Calculated properties

| Formula | Space group | Case | Functional | Result |
|---|---|---|---|---|
| HfZrInC | P-3m1 | - | r2SCAN | Fermi-level DOS projected onto Hf 5d orbitals (per eV per Hf atom) 0.38; Fermi-level DOS projected onto Zr 4d orbitals (per eV per Zr atom) 0.39; Fermi-level DOS projected onto In 5s orbitals (per eV per In atom) 0.030; Fermi-level DOS projected onto In 5p orbitals (per eV per In atom) 0.11; Fermi-level DOS projected onto C 2p orbitals (per eV per C atom) 0.029 |
| orthorhombic CoRuIr | Imm2, No. 44 | 193Ir Mössbauer effect | r2SCAN | Ir Mössbauer isomer shift with respect to iridium metal 1.06 mm/s |